First-principles data

Calculations on Co<sub>2</sub>HfSi<sub>2</sub> in I4/mmm, tetragonal with DFT-PBE (remark: doubtful: it includes the strain energy of another functional's geometry) yield an E<sub>f</sub> of -0.73 eV/atom. Calculations on a neutral Cu interstitial in Rb3NaMg4F12 in Im-3m (40-atom cell) with DFT-PBEsol yield a calculated width of the largest electronic gap close to E<sub>F</sub> of 1.455 eV and a calculated E<sub>LUMO</sub> − E<sub>HOMO</sub> of 0.415 eV.